Relaxed structures from a DFT study of these cases:
- a Si vacancy with N in place of C beside it near the interface of SiO2 on the polar faces of 4H-SiC
- a Si vacancy near the interface of SiO2 on the polar faces of 4H-SiC

They can include metastable forms and reference structures, such as a clean host or a free molecule. Learned potentials proposed many of the starting structures, and made any amorphous part.

A periodic cell (C90H8NO63Si119, charge +2, net moment 1 μB), relaxed in r2SCAN:
281
Lattice="11.0972 0 0 -0.4268 11.089 0 -0.8096 0.6209 25.9901" pbc="T T T"
C 4.047 4.623 0.513
C 3.157 7.614 0.637
C 7.946 1.03 0.748
C 4.92 1.621 0.656
C 0.957 5.291 0.735
C 6.143 6.853 0.713
C 8.261 9.018 0.712
C 10.837 0.102 0.772
C 1.873 2.37 0.769
C 9.997 3.039 0.795
C 7.016 3.878 0.791
C 9.168 6.057 0.822
C 0.168 8.279 0.814
C 5.29 9.804 0.794
C 2.305 10.549 0.766
Si 3.614 2.886 1.233
Si 2.74 5.841 1.168
Si 5.721 5.12 1.297
Si 4.862 8.073 1.336
Si 1.882 8.808 1.342
Si 7.019 10.31 1.273
Si 1.446 0.649 1.38
Si 6.58 2.163 1.355
Si 0.59 3.567 1.383
Si 8.722 4.306 1.392
Si -0.242 6.575 1.437
Si 7.837 7.312 1.355
Si 9.967 9.49 1.379
Si 4.019 11.032 1.364
Si 9.619 1.353 1.499
C 2.734 5.83 3.139
C 3.606 2.885 3.178
C 5.71 5.102 3.211
C 4.859 8.06 3.233
C 1.888 8.793 3.243
C 7.014 10.298 3.209
C 1.455 0.656 3.272
C 9.584 1.374 3.343
C 6.577 2.14 3.252
C 0.602 3.596 3.272
C 8.717 4.346 3.274
C -0.241 6.56 3.299
C 7.854 7.309 3.25
C 9.981 9.51 3.272
C 4.02 11.023 3.256
Si 2.324 4.111 3.82
Si 4.43 6.33 3.827
Si 1.477 7.058 3.846
Si 6.569 8.559 3.845
Si 6.155 0.418 3.867
Si 3.172 1.165 3.861
Si 0.193 1.881 3.921
Si 8.282 2.621 3.892
Si 5.294 3.379 3.85
Si 10.427 4.83 3.89
Si 7.42 5.584 3.86
Si 9.56 7.792 3.891
Si 3.589 9.295 3.865
Si 0.6 10.014 3.878
Si 8.705 10.738 3.904
C 2.325 4.109 5.749
C 6.153 0.408 5.776
C 3.175 1.156 5.785
C 0.184 1.879 5.806
C 8.281 2.62 5.783
C 5.299 3.378 5.768
C 10.423 4.834 5.778
C 7.423 5.587 5.765
C 4.431 6.334 5.755
C 1.468 7.058 5.756
C 9.556 7.795 5.786
C 6.558 8.552 5.772
C 3.584 9.292 5.781
C 0.599 10.017 5.786
C 8.696 10.74 5.8
Si 1.466 0.655 6.404
Si 9.56 1.382 6.39
Si 6.572 2.133 6.385
Si 3.601 2.881 6.392
Si 0.618 3.611 6.379
Si 8.709 4.349 6.376
Si 5.716 5.111 6.38
Si 2.735 5.83 6.371
Si -0.246 6.562 6.367
Si 7.838 7.314 6.381
Si 4.849 8.055 6.38
Si 1.88 8.781 6.373
Si 9.986 9.519 6.399
Si 6.988 10.265 6.412
Si 4.03 11.01 6.401
C 1.472 0.655 8.306
C 9.559 1.374 8.273
C 6.57 2.126 8.28
C 3.606 2.874 8.303
C 0.623 3.606 8.267
C 8.712 4.348 8.264
C 5.71 5.132 8.288
C 2.722 5.818 8.3
C -0.246 6.566 8.252
C 7.824 7.33 8.275
C 4.824 8.054 8.35
C 1.864 8.787 8.29
C 9.987 9.528 8.292
C 6.982 10.261 8.342
C 4.039 10.995 8.341
Si 9.13 6.103 8.838
Si 7.858 0.916 8.931
Si 4.881 1.645 8.95
Si 1.9 2.389 8.927
Si 10.017 3.092 8.858
Si 6.977 3.864 8.853
Si 4.021 4.599 8.92
Si 1.006 5.322 8.905
Si 3.103 7.54 8.881
Si 0.151 8.282 8.893
Si 8.288 9.037 8.922
Si 2.321 10.508 8.91
Si -0.675 11.255 8.914
Si 6.126 6.861 8.956
Si 5.296 9.742 8.952
C 10.034 3.081 10.723
C 6.957 3.89 10.708
C 9.129 6.116 10.691
C 7.857 0.914 10.845
C 1.915 2.39 10.836
C 4.026 4.64 10.826
C 1.011 5.325 10.816
C 0.168 8.265 10.784
C 8.3 9.051 10.821
C 2.377 10.448 10.796
C -0.654 11.261 10.811
C 4.896 1.605 10.881
C 6.078 7.019 10.9
N 5.364 9.637 10.944
Si 8.719 4.351 11.126
Si 1.487 0.652 11.42
Si 5.749 5.161 11.419
Si 2.698 5.803 11.447
Si -0.293 6.542 11.42
Si 7.891 7.319 11.436
Si 1.854 8.748 11.388
Si 10.022 9.543 11.422
Si 9.591 1.414 11.477
Si 6.604 2.183 11.483
Si 3.598 2.887 11.522
Si 0.591 3.591 11.473
Si 7.069 10.276 11.489
Si 4.034 10.952 11.517
C 5.299 8.155 11.639
C 8.754 4.333 12.849
C 5.009 8.087 13.187
C 1.92 8.761 13.242
C 1.509 0.665 13.264
C 5.837 5.085 13.268
C 2.805 5.891 13.323
C -0.27 6.525 13.317
C 7.935 7.269 13.314
C 10.047 9.55 13.285
C 7.049 10.287 13.344
C 9.605 1.449 13.447
C 6.632 2.184 13.407
C 0.582 3.619 13.415
C 4.055 10.968 13.39
C 3.601 2.923 13.471
Si 7.659 5.435 13.827
Si 8.373 2.878 13.916
Si 10.21 4.783 13.88
Si 4.598 6.33 13.852
Si 1.434 7.07 13.903
Si 9.624 7.81 13.889
Si 0.655 10.036 13.882
Si 6.197 0.436 13.991
Si 3.187 1.142 13.973
Si 0.252 1.864 14.007
Si 5.364 3.429 13.983
Si 2.261 4.199 14.043
Si 6.718 8.534 13.977
Si 3.611 9.197 13.952
Si 8.766 10.78 13.962
C 8.735 4.404 15.178
H 1.286 7.182 15.345
O 4.828 6.252 15.484
O 9.556 7.95 15.512
O 0.742 10.188 15.52
O 6.058 0.43 15.591
O 2.996 1.008 15.595
O 5.526 3.693 15.595
O 2.001 4.536 15.635
O 7.004 8.572 15.606
O 3.435 8.871 15.554
O 8.756 10.517 15.583
O 0.469 1.64 15.651
Si 1.567 0.53 16.235
Si 8.501 9.011 16.172
H 8.715 4.445 16.264
Si 5.206 5.008 16.498
Si 2.404 5.178 17.094
O 2.449 6.793 17.061
Si 3.139 8.265 17.072
Si 6.243 0.742 17.163
H 10.442 1.79 17.162
O 7.463 1.788 17.3
O 3.896 4.644 17.363
O 6.29 5.368 17.628
O 4.892 1.425 17.748
O 4.593 8.188 17.749
O 8.768 8.964 17.73
O 1.647 0.428 17.83
O 6.135 10.396 17.852
O 10.013 1.507 17.978
O 2.164 9.174 17.985
O 1.515 4.611 18.311
Si 8.606 2.154 18.394
O 8.734 3.777 18.496
Si 5.611 9.07 18.637
O 8.971 6.477 18.686
Si 1.506 10.326 18.932
Si 8.41 7.975 18.963
Si 4.572 2.228 19.13
O 6.797 8.062 19.063
O 3.013 2.639 19.237
Si 5.9 5.063 19.226
O 5.521 3.498 19.321
Si 8.719 5.074 19.477
Si 1.896 3.725 19.642
O 0.099 9.966 19.629
H 4.836 5.934 19.712
O 8.138 1.461 19.779
O 4.859 9.581 19.952
O 7.24 5.237 20.115
O 0.544 3.008 20.169
O 2.522 10.68 20.156
O 4.97 1.197 20.3
O 9.077 8.564 20.292
O 9.809 4.858 20.638
Si 4.074 10.787 20.666
Si -0.978 9.683 20.811
O 2.443 4.67 20.866
Si 8.679 1.159 21.272
Si -0.5 3.593 21.283
O 9.272 10.983 21.268
O 9.546 2.46 21.717
O 1.049 6.701 21.758
O -0.213 9.036 22.085
O 7.371 0.918 22.221
Si 1.656 5.252 22.171
O 4.537 10.669 22.212
O 0.425 4.209 22.486
Si 0.191 7.637 22.764
Si 5.633 11.52 23.07
O 9.96 6.797 23.21
O 2.534 5.51 23.508
O 5.22 1.562 23.835
O 8.818 4.459 24.113
O 1.132 7.904 24.064
O 4.104 3.691 24.238
O 9.747 2.025 24.326
O 5.079 5.978 24.33
O 3.928 8.171 24.282
O 6.671 8.235 24.295
O 2.381 10.107 24.345
O 8.703 10.363 24.346
O 6.153 10.646 24.316
O -0.011 11.234 24.343
O 2.616 1.575 24.377
Si 9.581 5.876 24.475
Si 3.673 5.168 24.608
Si 4.072 2.192 24.751
Si 5.313 7.503 24.828
Si 2.432 8.551 24.77
Si 7.307 9.661 24.841
Si 1.49 11.311 24.906
Si 9.621 11.619 24.89
Si 8.782 3.116 25.05
O 7.429 2.133 25.342
O -0.106 5.651 25.297
O 8.545 6.765 25.367
H 0.983 3.001 25.662
H 6.234 4.486 25.686
H -0.662 8.853 25.708
H 4.449 10.435 25.691

A periodic cell (C90H8NO63Si119, charge +1), relaxed in r2SCAN:
281
Lattice="11.0972 0 0 -0.4268 11.089 0 -0.8096 0.6209 25.9901" pbc="T T T"
C 4.057 4.623 0.509
C 3.17 7.611 0.632
C 7.959 1.027 0.736
C 4.926 1.624 0.652
C 0.97 5.287 0.73
C 6.156 6.849 0.703
C 8.273 9.013 0.701
C 10.848 0.096 0.763
C 1.883 2.366 0.761
C 10.012 3.036 0.787
C 7.029 3.875 0.779
C 9.181 6.052 0.815
C 0.18 8.273 0.805
C 5.302 9.802 0.782
C 2.316 10.544 0.758
Si 3.622 2.885 1.233
Si 2.751 5.84 1.17
Si 6.593 2.16 1.345
Si 5.734 5.116 1.292
Si 7.851 7.306 1.349
Si 4.876 8.071 1.331
Si 1.893 8.802 1.341
Si 7.032 10.307 1.267
Si 1.456 0.644 1.377
Si 0.603 3.563 1.382
Si 8.735 4.302 1.387
Si -0.228 6.57 1.435
Si 9.98 9.484 1.375
Si 4.031 11.029 1.358
Si 9.631 1.349 1.493
C 2.747 5.827 3.132
C 6.592 2.134 3.237
C 3.615 2.882 3.166
C 5.724 5.096 3.199
C 7.872 7.302 3.236
C 4.875 8.057 3.219
C 1.901 8.787 3.235
C 7.032 10.295 3.193
C 4.032 11.019 3.241
C 1.465 0.648 3.263
C 9.599 1.37 3.333
C 0.616 3.591 3.265
C 8.732 4.339 3.265
C -0.226 6.554 3.293
C 9.996 9.502 3.263
Si 5.306 3.37 3.839
Si 2.337 4.109 3.819
Si 4.445 6.327 3.823
Si 6.589 8.556 3.832
Si 6.168 0.411 3.857
Si 3.181 1.16 3.853
Si 0.208 1.876 3.919
Si 8.296 2.615 3.888
Si 10.442 4.826 3.89
Si 7.434 5.577 3.852
Si 1.492 7.054 3.851
Si 9.576 7.786 3.889
Si 3.602 9.291 3.86
Si 0.615 10.006 3.881
Si 8.724 10.733 3.898
C 5.308 3.362 5.747
C 2.34 4.106 5.738
C 4.449 6.333 5.738
C 6.588 8.551 5.737
C 6.167 0.398 5.756
C 3.18 1.151 5.762
C 0.2 1.875 5.799
C 8.295 2.612 5.775
C 10.439 4.829 5.775
C 7.435 5.576 5.751
C 1.485 7.052 5.756
C 9.574 7.785 5.781
C 3.6 9.289 5.76
C 0.617 10.004 5.785
C 8.723 10.735 5.787
Si 1.479 0.644 6.404
Si 9.578 1.376 6.387
Si 6.582 2.118 6.374
Si 3.607 2.87 6.38
Si 0.637 3.607 6.379
Si 8.724 4.343 6.372
Si 5.721 5.093 6.358
Si 2.757 5.825 6.38
Si -0.227 6.557 6.377
Si 7.852 7.307 6.365
Si 4.883 8.065 6.364
Si 1.906 8.773 6.391
Si 10.005 9.507 6.406
Si 7.013 10.261 6.396
Si 4.034 11.008 6.388
C 1.478 0.638 8.303
C 9.578 1.372 8.267
C 6.577 2.108 8.263
C 3.604 2.858 8.284
C 0.642 3.605 8.264
C 8.726 4.342 8.257
C 5.711 5.095 8.252
C 2.754 5.822 8.29
C -0.23 6.56 8.265
C 7.835 7.312 8.257
C 4.889 8.088 8.271
C 1.914 8.764 8.298
C 10.007 9.504 8.303
C 7.016 10.266 8.299
C 4.034 11.004 8.294
Si 6.988 3.841 8.826
Si 9.136 6.1 8.842
Si 7.877 0.906 8.922
Si 4.878 1.636 8.94
Si 1.903 2.371 8.925
Si 10.036 3.089 8.854
Si 4.017 4.572 8.913
Si 1.039 5.325 8.907
Si 6.117 6.831 8.876
Si 3.223 7.545 8.903
Si 0.205 8.272 8.916
Si 8.284 9.021 8.911
Si 5.319 9.804 8.95
Si 2.338 10.491 8.915
Si -0.667 11.238 8.914
C 10.044 3.079 10.72
C 6.982 3.828 10.676
C 9.086 6.125 10.703
N 5.37 9.986 10.733
C 7.888 0.912 10.843
C 1.895 2.36 10.837
C 4.005 4.537 10.825
C 1.017 5.32 10.819
C 5.949 6.845 10.805
C 3.384 7.479 10.84
C 0.24 8.256 10.82
C 8.245 9.012 10.815
C 2.378 10.458 10.81
C -0.668 11.233 10.81
C 4.875 1.632 10.879
Si 8.72 4.337 11.114
Si 1.482 0.62 11.416
Si 5.738 5 11.388
Si -0.297 6.543 11.418
Si 7.767 7.291 11.443
Si 10.013 9.503 11.412
Si 6.979 10.274 11.423
Si 4.074 10.964 11.446
Si 9.592 1.406 11.463
Si 6.602 2.146 11.46
Si 3.583 2.849 11.509
Si 0.595 3.585 11.468
Si 2.729 5.752 11.469
C 4.692 7.225 11.48
Si 1.981 8.74 11.464
C 8.733 4.32 12.839
C 5.822 5.061 13.23
C 1.481 0.641 13.271
C 2.761 5.852 13.341
C -0.324 6.522 13.32
C 7.806 7.259 13.342
C 1.939 8.757 13.335
C 10.016 9.525 13.282
C 6.972 10.246 13.325
C 9.58 1.427 13.439
C 6.611 2.179 13.395
C 0.563 3.608 13.422
C 4.055 10.942 13.377
C 3.576 2.898 13.476
Si 4.581 6.399 13.665
Si 7.618 5.402 13.817
Si 8.351 2.859 13.9
Si 10.184 4.769 13.874
Si 1.403 7.043 13.915
Si 9.553 7.803 13.886
Si 0.627 10.02 13.912
Si 8.72 10.752 13.933
Si 6.172 0.438 13.976
Si 3.164 1.118 13.964
Si 0.228 1.85 14.004
Si 5.331 3.424 13.973
Si 2.245 4.187 14.068
Si 6.587 8.54 14.097
Si 3.587 9.247 14.146
C 8.702 4.381 15.167
O 4.817 6.293 15.36
H 1.247 7.12 15.358
O 9.511 7.943 15.512
O 6.054 0.434 15.584
O 2.973 0.97 15.59
O 5.496 3.718 15.582
O 0.664 10.191 15.556
O 8.729 10.524 15.565
O 0.452 1.647 15.658
O 1.964 4.51 15.668
O 6.986 8.596 15.696
O 3.322 9.039 15.74
Si 1.539 0.528 16.241
Si 8.502 9.033 16.19
H 8.674 4.421 16.252
Si 5.188 5.085 16.415
H 10.41 1.788 17.125
Si 2.388 5.201 17.089
O 2.402 6.82 17.078
Si 6.223 0.751 17.151
Si 3.077 8.287 17.189
O 7.439 1.797 17.314
O 3.903 4.729 17.331
O 6.28 5.436 17.554
O 4.865 1.426 17.732
O 8.798 9.005 17.747
O 1.65 0.431 17.839
O 4.551 8.181 17.824
O 6.105 10.407 17.851
O 10 1.531 17.961
O 2.104 9.141 18.146
O 1.522 4.642 18.328
Si 8.595 2.174 18.388
O 8.726 3.799 18.485
O 8.975 6.514 18.687
Si 5.594 9.092 18.657
Si 8.415 8.012 18.97
Si 1.482 10.378 18.993
Si 4.575 2.259 19.101
Si 5.888 5.103 19.143
O 6.801 8.104 19.07
O 3.018 2.67 19.234
O 5.529 3.53 19.238
Si 8.705 5.101 19.458
Si 1.902 3.753 19.648
H 4.82 5.957 19.651
O 0.071 10.065 19.696
O 8.149 1.486 19.785
O 4.851 9.628 19.971
O 7.213 5.273 20.061
O 0.544 3.041 20.173
O 2.515 10.762 20.195
O 4.99 1.248 20.287
O 9.074 8.593 20.308
O 9.786 4.882 20.63
Si 4.076 10.848 20.674
O 2.451 4.691 20.877
Si -1.003 9.718 20.856
Si 8.67 1.198 21.286
Si -0.506 3.63 21.279
O 9.234 11.003 21.324
O 9.548 2.494 21.72
O 1.053 6.731 21.753
O -0.231 9.053 22.114
O 7.36 0.981 22.232
Si 1.659 5.282 22.173
O 4.532 10.73 22.22
O 0.417 4.249 22.48
Si 0.19 7.65 22.772
Si 5.639 11.554 23.086
O 9.966 6.796 23.207
O 2.533 5.539 23.51
O 5.239 1.587 23.869
O 8.837 4.451 24.102
O 1.133 7.91 24.069
O 4.07 3.694 24.22
O 9.77 2.021 24.316
O 5.084 5.973 24.321
O 3.935 8.164 24.273
O 6.677 8.235 24.282
O 2.394 10.102 24.337
O 8.712 10.361 24.335
O 6.167 10.645 24.3
O 0 11.222 24.335
O 2.623 1.565 24.368
Si 9.592 5.87 24.473
Si 3.671 5.176 24.608
Si 4.066 2.202 24.759
Si 5.322 7.498 24.822
Si 2.442 8.548 24.771
Si 7.316 9.659 24.834
Si 1.5 11.302 24.903
Si 9.633 11.613 24.886
Si 8.803 3.111 25.045
O 7.455 2.123 25.33
O -0.093 5.651 25.29
O 8.55 6.755 25.358
H 0.992 2.997 25.656
H 6.251 4.485 25.674
H -0.649 8.846 25.7
H 4.462 10.433 25.679

A periodic cell (C90H8NO63Si119, charge +2, net moment 1 μB), relaxed in r2SCAN:
281
Lattice="11.0972 0 0 -0.4268 11.089 0 -0.8096 0.6209 25.9901" pbc="T T T"
C 4.059 4.629 0.499
C 4.928 1.63 0.641
C 3.17 7.618 0.622
C 7.959 1.034 0.728
C 0.969 5.294 0.72
C 6.157 6.857 0.694
C 8.275 9.019 0.696
C 2.315 10.552 0.75
C 10.848 0.104 0.756
C 1.883 2.375 0.753
C 10.011 3.043 0.778
C 7.03 3.883 0.771
C 9.181 6.059 0.808
C 0.181 8.281 0.797
C 5.302 9.81 0.776
Si 3.623 2.893 1.22
Si 2.752 5.847 1.155
Si 6.593 2.168 1.334
Si 5.736 5.124 1.28
Si 7.852 7.313 1.339
Si 4.876 8.078 1.318
Si 1.894 8.811 1.328
Si 7.032 10.315 1.254
Si 4.031 11.037 1.346
Si 1.456 0.653 1.365
Si 0.602 3.571 1.369
Si 8.736 4.309 1.377
Si -0.228 6.577 1.423
Si 9.981 9.492 1.365
Si 9.631 1.357 1.483
C 2.747 5.836 3.121
C 6.592 2.144 3.229
C 3.616 2.89 3.157
C 5.725 5.104 3.19
C 7.873 7.311 3.23
C 4.876 8.066 3.21
C 1.901 8.797 3.226
C 7.033 10.305 3.185
C 4.032 11.03 3.234
C 1.465 0.66 3.255
C 9.599 1.38 3.326
C 0.615 3.601 3.257
C 8.733 4.348 3.258
C -0.225 6.563 3.285
C 9.997 9.513 3.256
Si 6.169 0.422 3.845
Si 3.181 1.171 3.84
Si 5.306 3.378 3.825
Si 2.337 4.117 3.804
Si 7.435 5.586 3.839
Si 4.445 6.335 3.805
Si 1.492 7.064 3.835
Si 6.591 8.566 3.817
Si 3.603 9.302 3.844
Si 0.208 1.887 3.908
Si 8.296 2.625 3.877
Si 10.442 4.835 3.879
Si 9.579 7.796 3.875
Si 0.615 10.018 3.865
Si 8.724 10.743 3.886
C 5.308 3.371 5.738
C 2.34 4.115 5.728
C 7.437 5.587 5.743
C 4.451 6.342 5.726
C 1.487 7.064 5.745
C 6.59 8.563 5.728
C 3.602 9.301 5.749
C 6.168 0.411 5.75
C 3.18 1.163 5.756
C 0.199 1.888 5.794
C 8.295 2.625 5.77
C 10.439 4.841 5.77
C 9.58 7.798 5.772
C 0.617 10.019 5.774
C 8.724 10.748 5.78
Si 5.723 5.101 6.335
Si 7.858 7.32 6.343
Si 4.885 8.076 6.338
Si 1.479 0.659 6.391
Si 9.578 1.389 6.377
Si 6.584 2.132 6.366
Si 3.608 2.882 6.369
Si 0.637 3.619 6.37
Si 8.724 4.354 6.363
Si 2.757 5.832 6.355
Si -0.224 6.568 6.363
Si 1.904 8.788 6.366
Si 10.007 9.522 6.39
Si 7.014 10.275 6.381
Si 4.035 11.021 6.372
C 5.713 5.101 8.237
C 7.847 7.327 8.242
C 1.479 0.655 8.297
C 9.579 1.388 8.264
C 6.579 2.125 8.266
C 3.607 2.873 8.284
C 0.643 3.621 8.264
C 8.725 4.355 8.258
C 2.755 5.828 8.272
C -0.224 6.573 8.259
C 4.889 8.092 8.255
C 1.908 8.784 8.28
C 10.008 9.521 8.294
C 7.016 10.281 8.291
C 4.035 11.018 8.287
Si 10.037 3.104 8.85
Si 6.988 3.858 8.828
Si 9.144 6.111 8.83
Si 6.133 6.83 8.813
Si 3.204 7.553 8.836
Si 7.877 0.921 8.914
Si 4.881 1.65 8.932
Si 1.905 2.388 8.918
Si 4.021 4.588 8.9
Si 1.045 5.34 8.901
Si 0.201 8.289 8.899
Si 8.287 9.04 8.893
Si 5.319 9.816 8.925
Si 2.337 10.51 8.899
Si -0.666 11.256 8.904
C 10.047 3.102 10.722
C 6.97 3.868 10.693
C 9.097 6.141 10.696
N 5.365 9.98 10.727
C 7.884 0.932 10.844
C 1.901 2.385 10.837
C 4.015 4.569 10.831
C 1.044 5.351 10.83
C 5.967 6.887 10.766
C 3.379 7.525 10.793
C 0.238 8.277 10.807
C 8.251 9.039 10.803
C 2.376 10.486 10.8
C -0.666 11.255 10.806
C 4.878 1.645 10.881
Si 8.721 4.357 11.117
C 4.736 7.447 11.195
Si 1.481 0.646 11.408
Si 5.722 5.042 11.411
Si -0.284 6.563 11.412
Si 7.799 7.324 11.42
Si 1.963 8.782 11.439
Si 10.014 9.528 11.4
Si 6.978 10.288 11.417
Si 4.071 10.975 11.44
Si 9.593 1.423 11.462
Si 6.6 2.167 11.463
Si 3.588 2.865 11.509
Si 0.603 3.607 11.468
Si 2.761 5.779 11.483
C 8.732 4.328 12.844
C 1.48 0.655 13.266
C 5.807 5.11 13.28
C -0.311 6.528 13.318
C 7.833 7.259 13.316
C 1.912 8.766 13.313
C 10.008 9.536 13.273
C 6.957 10.238 13.322
C 9.577 1.433 13.446
C 6.61 2.185 13.402
C 0.569 3.621 13.425
C 2.799 5.885 13.376
C 4.051 10.931 13.382
C 3.582 2.904 13.482
Si 7.635 5.413 13.832
Si 8.353 2.866 13.908
Si 10.188 4.778 13.877
Si 1.399 7.056 13.928
Si 9.569 7.812 13.878
Si 0.608 10.04 13.902
Si 8.714 10.755 13.939
Si 6.167 0.435 13.995
Si 3.158 1.122 13.969
Si 0.229 1.859 14.01
Si 5.333 3.419 13.997
Si 4.58 6.349 13.962
Si 2.251 4.185 14.079
Si 6.635 8.507 14.071
Si 3.5 9.269 14.144
C 8.713 4.394 15.176
H 1.253 7.144 15.374
O 9.513 7.939 15.502
O 0.664 10.191 15.543
O 6.043 0.426 15.599
O 2.978 0.955 15.592
O 5.51 3.662 15.613
O 4.806 6.2 15.578
O 8.715 10.508 15.566
O 0.465 1.65 15.66
O 1.99 4.491 15.678
O 6.985 8.565 15.675
O 3.318 8.955 15.721
Si 1.54 0.521 16.249
Si 8.498 9.015 16.193
H 8.69 4.434 16.262
Si 5.191 4.94 16.565
H 10.432 1.824 17.15
Si 2.385 5.127 17.136
O 2.425 6.746 17.109
Si 6.22 0.745 17.174
Si 3.071 8.229 17.203
O 7.456 1.772 17.312
O 3.875 4.585 17.42
O 6.28 5.308 17.682
O 8.786 8.974 17.747
O 4.882 1.459 17.75
O 4.548 8.157 17.819
O 1.235 11.491 17.84
O 6.072 10.392 17.869
O 10.013 1.521 17.964
O 2.079 9.099 18.119
O 1.487 4.561 18.344
Si 8.603 2.153 18.399
O 8.722 3.778 18.503
O 8.957 6.484 18.701
Si 5.583 9.062 18.671
Si 8.406 7.985 18.979
Si 1.469 10.333 18.991
O 6.792 8.069 19.059
Si 4.563 2.215 19.161
O 3.001 2.604 19.281
Si 5.901 5.041 19.29
O 5.503 3.483 19.403
Si 8.723 5.074 19.487
Si 1.883 3.69 19.68
O 0.046 10.034 19.668
O 8.146 1.452 19.781
H 4.846 5.931 19.763
O 4.837 9.551 19.995
O 0.537 2.97 20.216
O 7.253 5.226 20.153
O 2.501 10.683 20.2
O 4.981 1.157 20.295
O 9.055 8.58 20.313
O 9.835 4.864 20.625
Si 4.057 10.769 20.699
O 2.434 4.657 20.882
Si 10.086 9.702 20.852
Si 8.656 1.174 21.29
Si -0.508 3.596 21.307
O 9.239 10.993 21.324
O 9.509 2.487 21.728
O 1.048 6.707 21.75
O -0.221 9.042 22.097
O 7.34 0.94 22.219
Si 1.65 5.259 22.18
O 4.52 10.669 22.243
O 0.414 4.222 22.503
Si 0.194 7.64 22.764
Si 5.624 11.526 23.085
O 9.963 6.797 23.199
O 2.533 5.529 23.508
O 5.222 1.573 23.844
O 8.83 4.457 24.095
O 1.139 7.908 24.057
O 4.091 3.698 24.214
O 9.765 2.027 24.311
O 5.086 5.98 24.311
O 3.938 8.174 24.264
O 6.68 8.24 24.272
O 2.39 10.109 24.328
O 8.71 10.367 24.328
O 6.163 10.651 24.318
O -0.002 11.229 24.326
O 2.616 1.578 24.361
Si 9.588 5.875 24.465
Si 3.679 5.177 24.6
Si 4.065 2.204 24.745
Si 5.324 7.506 24.811
Si 2.443 8.554 24.759
Si 7.319 9.662 24.83
Si 1.498 11.311 24.892
Si 9.632 11.62 24.877
Si 8.797 3.117 25.036
O 7.446 2.134 25.322
O -0.097 5.655 25.282
O 8.549 6.762 25.352
H 0.991 3.006 25.647
H 6.253 4.493 25.666
H -0.65 8.855 25.692
H 4.459 10.441 25.673
